r²SCAN run on La₃Pd [Pnma, No. 62] finished: computed bandgap energy = 0.00 eV
r²SCAN run on Sc4C2F [R-3m] finished: density of states N(E) averaged over approximately EF ± 0.4 eV = 0.561 states/eV per atom
r²SCAN run on rhombohedral Sb [R3̄m, No. 166] finished: density of states N(E) averaged over approximately EF ± 0.4 eV = 0.169 states/eV per atom
TM run on RhCo8S8 [I4/mmm], P substituting for S (5-fold site), 1 in 16 finished: density of states N(E) averaged over approximately EF ± 0.4 eV = 0.512 states/eV per atom
PBEsol run on SrAl₂P₂ [P6₃/mmc, No. 194], neutral Al-on-P antisite defect, 40-atom cell, from the pure elements finished: formation energy E_f = 3.43 eV
r²SCAN run on ScNi₄As₂ [P4₂/mnm, No. 136], (001) face, 7.4 Å film finished: surface energy = 1.73 J/m²
PBEsol run on CeIr₂Sn₂ [P4/nmm, No. 129] finished: enthalpy of formation = -0.49 eV atom⁻¹
TASK run on ZnAlGaSiAs₄ [I4̄, No. 82] finished: computed bandgap energy = 2.21 eV